compound	symmetry	case	method	remark	result
HfZr3C2S2	P3m1	Br substituting for S (next to 3 Hf and 3 Zr), 1 in 8	BEEF-vdW	-	electronic DOS in a window of about ±0.4 eV centered on the Fermi energy 0.275 states/eV per atom
In4Al4N2AsP5	Imm2, no. 44	-	AM05	doubtful: it includes the strain energy of another functional's geometry	mixing energy relative to In2Al2NAs3 and In2Al2NP3 in the Amm2 structure 4.035 meV per atom
intermetallic Au4Cu	I4/m, no. 87	-	PBEsol	-	bulk modulus B0 173 GPa
LaFI2	P63/mmc	-	SevenNet-0+D3(BJ) (machine-learned potential)	-	enthalpy of formation -2.66 eV per atom
BaBi2O6	P-31m	(10-11) surface, 14.8 Å film	PBEsol	-	IP 6.70 eV
Cd3HgTe4	Amm2	As substituting for Te (next to 4 Cd), 1 in 16	r2SCAN	-	unit-cell parameter a 4.616 angstrom; lattice constant b 9.237 angstrom; c lattice constant 13.04 angstrom; average of the 4 shortest interatomic distances from the doping site 2.591 angstrom; change in cell volume per atom -1.608 %
gold gallium telluride (AuGaTe2)	Ibam, no. 72	ultrathin sheet, 1 layer	PBEsol+D3	-	CBM effective mass 0.22 m0
intermetallic Rh3Pt13	Amm2, no. 38	neutral platinum vacancy defect (Vac_Pt) (site 2 of 7), 32-atom cell, Rh-rich	vdW-DF	doubtful: it includes the strain energy of another functional's geometry	E_form 0.27 eV